First-principles data

We ran r²SCAN + one-dimensional multiphonon theory with HSE06 coupling on a substitutional Pd impurity at the Hf site in monoclinic hafnium dioxide (net magnetization 1 μB (q = +1), 0 μB (q = 0)) (remark: one charge would lose its carrier to a band; the host also self-traps holes; from an extrapolated curve; such values missed their lab check badly, and real capture can be far faster) and found that its direct non-radiative multiphonon capture cross-section for holes at 300 K, defect initially in charge state 0 is 2.2e-18 cm². When WH2Cp2 adsorbed on W(110) is calculated with r²SCAN+rVV10//rev-vdW-DF2 (remark: the same calculation in rev-vdW-DF2 missed its lab check; some starts fell apart, so it may be short-lived), the ΔE_ads (negative for stable adsorption) is -5.53 eV and the energy of formation from W(s), CH4(g) and H2(g) is 8.08 eV. When Lu2Ni2Al (space group Immm) (r2SCAN structure, axes a < b < c) is calculated with r²SCAN+SOC, the vF (Fermi-surface average) is 5.12 ×10⁵ m/s. When the reaction N-H* + SiMe3(NMe2) → N-SiMe3* + HNMe2 (SiMe3(NMe2) = (dimethylamino)trimethylsilane) on α-cristobalite SiO2(101) with 4.9 NH2 per nm² (1.63 nm² cell, gas at 10 Pa) is calculated with transition-state theory on ωB97M-V//r²SCAN+rVV10 (remark: not checked against measurements; the slab has a lower form; the surface is metastable, as it has a lower form), the kB T² d ln k_des/dT for the gaseous product at 250 °C is 0.32 eV and the log10 of the desorption rate constant of the gaseous product in s⁻¹ at 250 °C is 12.9. When the gas-phase reaction Zn(NMe2)2 + H2O → Zn(NMe2)(OH) + HNMe2 is calculated with ωB97M-V//PBE0-D3(BJ) (remark: not checked against measurements), the ΔH_rxn at 298 K is -26.8 kJ mol⁻¹, the reaction free energy at 298 K and 1 bar is -36 kJ mol⁻¹, the reaction free energy at 500 K and 1 bar is -45 kJ mol⁻¹ and the reaction free energy at 700 K and 1 bar is -53 kJ mol⁻¹. We ran r²SCAN ΔSCF on r²SCAN+rVV10 geometries on an N atom (bonded to 2 C and Hf) of intact adsorbed HfCp(NMe2)3 on bare C54-TiSi2(001) (coverage 0.64 per nm²) (remark: its lab check passed, but had no case like this; the thin slab distorts; the surface is metastable, as it has a lower form; partly dissociated, with a bond stretched by over 18%; the hole is probably overscreened in this small cell; a charge-transfer final state, so the main line may lie higher) and found that its binding energy Eb of the nitrogen 1s level with respect to the Fermi energy after calibration to one experimental line is 398.08 eV. We ran rev-vdW-DF2 on the sublimation 1/2 In2(C7H13N2)2(Me)4(s) → InC9H19N2(g) (C7H13N2 has SMILES CC(C)[N-]C1=NCCC1) (molecular solid, P21/c, 2 f.u. per primitive cell, assumed isostructural with the aluminum analogue) (remark: this method missed its lab check on differences between like compounds; the real compound may be bridged, and far less volatile; this functional's sublimation energies depend on the pseudopotentials) and found that its energy of sublimation in the static-lattice approximation is 111.4 kJ mol⁻¹ and its heat of sublimation at 298 K (approximated as static energy − 2RT) is 106.4 kJ mol⁻¹. We ran r²SCAN+rVV10//rev-vdW-DF2 on PtCl2 on the silicon-terminated PtSi(011) surface, Miller index referred to axes b < a < c (remark: the same calculation in rev-vdW-DF2 missed its lab check on binding energies) and found that its harmonic-oscillator adsorption free energy at 10 Pa, 200 °C is -3.58 eV, its harmonic-oscillator adsorption free energy at 10 Pa, 300 °C is -3.33 eV and its harmonic-oscillator adsorption free energy at 10 Pa, 400 °C is -3.08 eV. When Al4Ca (space group I4/mmm) is calculated with PBEsol (remark: not checked against measurements), the ħ²ω_p² (Drude, E ∥ a) is 28.1 eV² and the cc component of the squared intraband plasma frequency, (ħω_p,cc)² is 11.0 eV². We ran r²SCAN+rVV10 on antipolar orthorhombic (Pbca) ZrO2 with Nd on 18.8% of the cation sites and compensating vacancies on 4.69% of the O sites (stress-free, one quasi-random Zr26Nd6O61 cell) and found that its unit-cell volume per cation site is 35.25 Å3. We ran PBEsol on a single Cu adatom on a pseudomorphic two-layer Co film on Cu(100) (remark: the added element's arrangement is assumed) and found that its minimum adatom–Co distance at the TS of the lowest-barrier hop is 2.29 Å, its adatom height at the transition state of the easiest hop, relative to the clean surface's outermost atom is 1.82 Å, its QTAIM (Bader) charge at the saddle point of the lowest-barrier hop is -0.04 e and its abs(μ_spin) on the adatom (Hirshfeld, easiest-hop saddle) is 0.09 μB. When the reaction C3H9Si* + H2O → C3H10OSi + H* at a full inhibitor layer of (dimethylamino)trimethylsilane (bound by SiMe3(NMe2) + H* → SiC3H9* + C2H7N; 3.0 per nm²) on hydroxylated m-ZrO2(-111) surface (4.5 bridging OH/nm²) (1.33 nm² supercell, gas pressure 10 Pa) is calculated with transition-state theory on ωB97M-V//r²SCAN+rVV10 (remark: r2SCAN+rVV10 missed its lab check on layers' densities and losses; a lower path may exist; with estimated vibrations), the log10 of the rate constant from the adsorbed state in s⁻¹ at 250 °C is -0.7. When a substitutional Ag impurity at the Ga site in IGZO (space group P2/m) (Ga and Zn ordered in rows, charge +1, spin 1/2, about Cs symmetry, nucleus: Ag with 5 O at 1.97 to 2.25 Å, part of the defect, 2.25 Å from the atom with the most spin) is calculated with HSE06 (remark: transition-metal guests' couplings missed their lab check; the orbital term is left out, and may be large), the axial component b of the ¹⁰⁷Ag hyperfine tensor (A∥ = A_iso + 2b) is -12.0 MHz. We ran r²SCAN+rVV10 on the reaction O-H* + HfCp2Me2 → O-Hf(C5H5)Me2* + CpH (HfCp2Me2 = bis(cyclopentadienyl)dimethylhafnium) on beta-Si3N4 (0001) with 6.0 OH and 6.0 NH groups per nm² (lateral cell area: 1.50 nm²) (remark: not checked against measurements; the slab has a lower form) and found that its ΔE_rxn (separated reactants → adsorbed products) is -0.66 eV, its ΔE_rxn (separated reactants → separated products) is -0.32 eV and its E_des of the gaseous product is 0.34 eV. When gaseous Ga(NHMe)3⁻ (doublet, anion of: tris(methylamido)gallium) is calculated with ωB97X-D3(BJ) (remark: the ion is at best metastable), the zero-point energy is 4.352 eV. When a free-standing (001) film of 16 cation layers cut from rutile (P42/mnm) SnO2 (bare) is calculated with LDA on r²SCAN+rVV10 geometries (remark: not checked against measurements), the surface energy (mean of both faces) is 2.2 J m-2, the total energy referenced to the bulk rutile structure (space group P42/mnm) is 393.8 meV per cation and the magnitude of the vacuum-level step across the film is 0.00 eV. We ran RPBE on MoSi2 (space group I4/mmm) (C11b structure, under a constant hydrostatic tension of 2 GPa, in tension along [001], other stresses relaxed, stress and strain counted from the hydrostatic state) (remark: not checked against measurements; in r2SCAN an instability sets in before the peak) and found that its theoretical tensile strength, taken at the first true-stress peak is 31.7 GPa and its engineering strain corresponding to the ideal tensile strength is 17.5 %. We ran r²SCAN+rVV10//rev-vdW-DF2 on the reaction Ir(MeCp)(cod)* + O* → Ir(cyclo[CCH2CH2CHCHCH2CH2CH])(MeCp)* + OH* on Ir(111) (cod: 1,5-cyclooctadiene) (remark: this method puts whole depositions too far uphill) and found that its reaction energy for separately adsorbed reactants and products is -2.71 eV. We ran PBEsol on antisite disorder in Ni5Al3 (space group Cmmm) (long-range order parameter 0.76, where 1 is ordered and 0 random) (remark: a cell changed shape, which a film might not allow) and found that its DOS at EF is 0.54 states/(eV atom) and its total energy per atom referenced to the perfect lattice is 0.089 eV per atom. We ran PBEsol ΔSCF on r²SCAN+rVV10 geometries on a surface Al atom (bonded to 6 O; 0.7 Å below the adsorbate-free surface's top heavy atom) beside the adsorbed product of the step SiMe3(NMe2) → SiMe3* + NMe2* on clean α-Al2O3(0001) surface (0.73 nm⁻² coverage) (remark: its lab check passed, but had no case like this; the product may have lower forms) and found that its Al 2p3/2 binding energy shift relative to the substrate peak is -0.11 eV. When the gas-phase reaction SiMe(OMe)3 + NH3 → Si(NH2)(OMe)3 + CH4 is calculated with transition-state theory on CCSD(T)//PBE0-D3(BJ) (remark: not checked against measurements; the barrier from the reactants' complex may be much higher), the log10 k_eff (s⁻¹) per molecule at 100 Pa co-reactant pressure and 200 °C is -22.3, the log10 k_eff (s⁻¹) per molecule at 100 Pa co-reactant pressure and 300 °C is -18.1 and the log10 k_eff (s⁻¹) per molecule at 100 Pa co-reactant pressure and 400 °C is -15.1. We ran LC-ωPBE-D3(BJ)/SMD//B3LYP-D4 on the aqueous reaction between the HF2⁻ anion and Si(CH2SiH3)2F-CH2SiH3 (a cluster analogue of SiC or SiCO) that breaks the Si–C linkage (plus 3 explicit H2O, etchant conc. 1 M, proceeding associatively on a path other than the lowest found) (remark: this method missed its lab check) and found that its Gibbs energy of activation at 25 °C taken as the largest increase from the reactants or any preceding minimum is 165.6 kJ mol⁻¹. We ran HSE06 on r²SCAN+rVV10 geometries on HfO2 with the monoclinic P21/c structure, Sb acceptors on 18.8% of the cation sublattice, O-site vacancies (4.69%) providing charge compensation (zero external stress, random alloy modelled by one Hf26Sb6O61 SQS) (remark: not checked against measurements) and found that its E_HOMO − E_HOMO(polar Pca2_1 phase), anion-aligned is 0.26 eV and its anion-aligned conduction band edge, with the polar Pca21 phase's conduction band edge as zero is -0.44 eV. When the reaction Rh(acac)3* → Rh(CH3C(O)CHC(CH2)O)(acac)2* + H* on Rh(111) precovered with 1.3 acac per nm² (1.57 nm² cell, acac: acetylacetonate) is calculated with harmonic transition-state theory on optB88-vdW//rev-vdW-DF2 (remark: the same calculation in rev-vdW-DF2 missed its lab check on clean surfaces' barriers; any barrier to entering the layer is left out; may be too fast, as any rise to the separated fragments isn't counted), the base-10 logarithm of the reaction probability per incident gas molecule at 300 °C, if not blocked by the layer is 0.0. We ran rev-vdW-DF2 on OH(ads) → H(ads) + O(ads) on Ru(0001) with 11.8 O atoms per nm² preadsorbed (simulation cell of 1.02 nm² in the surface plane) (remark: this method missed its lab check on clean surfaces' barriers; the layer rearranges into a higher form than its reference, and a lower one may exist) and found that its intrinsic activation energy of the surface step, from the adsorbed reactant is 1.37 eV, its reverse activation energy relative to the separately adsorbed products is 0.98 eV and its transition-state destabilisation relative to the clean surface, both energies referenced to the gas (positive = less stable) is 1.01 eV. We ran detailed balance with unit sticking on optB88-vdW//rev-vdW-DF2 on SiCl3N(CH3)2 on the silicon-terminated IrSi(011) surface, Miller index referred to axes b < a < c (remark: the same calculation in rev-vdW-DF2 missed its lab check on binding energies) and found that its lg(k_des/s⁻¹) at T = 200 °C is 7.4, its lg(k_des/s⁻¹) at T = 300 °C is 9.3 and its lg(k_des/s⁻¹) at T = 400 °C is 10.6. We ran r²SCAN+rVV10 on N in place of O at the 180° domain wall on (010) in polar orthorhombic (Pca21) HfO2 (with the tetragonal pattern reversed and the polar layers in register, which is locally Pbca, charge -1, defect at (0.25, 0.25, 0.25) of the non-polar parent's cell, 4-fold O site, one defect per 53 Å² of wall, wall moving with oxygen crossing the cation plane) (remark: not checked against measurements) and found that its energy barrier for moving the defect-free domain wall over the same wall area is 0.826 eV. We ran rev-vdW-DF2 on an ordered monolayer of the alkyne C6H10 (Si-H* + R-C≡CH → Si-CH=CHR*, R = butyl) on H–Si(111) (one H on each surface Si) (coverage 3.13 molecules nm⁻², 2 per surface cell) (remark: this kind of calculation missed its lab check; such changes were mostly too negative) and found that its change in work function after coating, taken as the vacuum-level step with band bending neglected is -0.82 eV. We ran HSE06 on r²SCAN geometries on B-substituted Si3Ge (P-4m2, 4.17% of the Si sublattice, dopant concentration 1.5×10²¹ cm⁻³) (ordered alloy, periodic array of neutral dopants, site beside 4 Si, at the undoped r2SCAN lattice, site symmetry -42m, no spin-orbit coupling) (remark: not checked against measurements; another form is close in energy, and other methods may prefer it) and found that its VBM shift upon doping, with host-core alignment is 0.188 eV, its VBM spectral weight is 99 %, its VBM weight on B is 3.5 %, its shift of the conduction band minimum on doping, referenced to the host atomic cores is 0.045 eV, its CBM spectral weight is 99 % and its percentage contribution of boron to the conduction band minimum (CBM) is 0.0 %. When a substitutional Co impurity at the In site in bixbyite indium sesquioxide (charge 0, spin 2, on the In site with 6 O at a mean 2.18 Å, about S6 symmetry, nucleus: In with 6 O at 2.13 to 2.23 Å, 3.31 Å from the atom with the most spin, mean of 6 alike) is calculated with r²SCAN on HSE06 geometries (remark: the isotropic part lacks core polarization), the A_iso(¹¹⁵In) is -2.04 MHz and the b(¹¹⁵In) (A∥ = a + 2b) is 0.63 MHz. When the aqueous [Zn(C4H2O4)(H2O)5] complex (octahedral, singlet, ligand bound by 1 carboxyl O; ligand, in any protonation state: maleate) is calculated with B3LYP-D4/C-PCM with no outer waters, the harmonic frequency of the highest-energy normal mode is 3828 cm^-1. When Cu in an interstitial position in 4H-silicon carbide (space group P6_3mc) (polytype 4H, defect charge +1, excl. free-carrier scattering, directional avg.) is calculated with r²SCAN + T-matrix and Boltzmann transport (remark: this method missed its lab check on dopants that give free carriers; the defect's scattering is probably a little low; rough, as it's largely extrapolated to long waves), the 300 K lattice thermal conductivity at a defect density of 1E21 cm-3 is 69.8 W m-1 K-1.